Computed values

[hybrid DFT (HSE06)] Sn₂HfSiO₆ in R3: calculated energy band gap = 2.84 eV
[SCAN+rVV10] TaMoCoPt in Pmmm: heat of formation = -0.39 eV per atom
[hybrid DFT (HSE06)] CdSiN2 in I-4m2, on the lattice of CdCN2 (remark: doubtful): calculated energy band gap = 0.56 eV
[DFT (PBEsol)] Ge₅C₃ in Cm, biaxially strained by +2% in the (001) plane, cell otherwise fixed: softest optical mode frequency at q = 0 (negative if unstable) = 78.06 cm^-1